DFT results

- Na3BeZn2P3 [No. 63]: the study of doping limits (r2SCAN, against HSE06's band edges) p-type doping limit relative to the valence band maximum -0.40 eV, upper limit of the Fermi level under n-type doping, measured down from the CBM 0.07 eV, larger of the n-type and p-type doping limits 0.07 eV
- Ta4Se9 [No. 8]: r2SCAN+rVV10 cell volume per atom 26 Å3/atom
- (100)-oriented NiCu3 surface [No. 221], nonmagnetic calculation: r²SCAN surface formation energy 2.0 J/m²
- Ca9As2Se6 [No. 63]: r²SCAN cell volume per atom 27 Å3/atom